DFT results

According to ωB97M-V//ωB97X-D3(BJ), the gas-phase reaction MoO2Br2 + SiF(OH)(OSiH3)2 → MoO(OSiF(OSiH3)2)(OH)Br2 (second reactant: a molecular model of a silanol beside a fluoride; surface modeled: silica) (remark: not checked against measurements) has a ΔH of reaction at 298 K of -21.5 kJ/mol, a ΔrG(100 °C, 1 bar) of 61.4 kJ/mol, a ΔrG(200 °C, 1 bar) of 83.4 kJ/mol, a ΔrG(300 °C, 1 bar) of 105.2 kJ/mol and a ΔrG(400 °C, 1 bar) of 126.7 kJ/mol.
At the r²SCAN-D4//ωB97X-D3(BJ) level, the gas-phase reaction HfCpCl3 + Si(OCH3)(OSiH3)3 → Hf(OSi(OSiH3)3)Cl3 + cyclo[CH(CH3)CHCHCHCH] (second reactant: a molecular model of a methoxy group; surface modeled: silica) (remark: not checked against measurements) shows a ΔH of reaction at 298 K of -49.6 kJ/mol.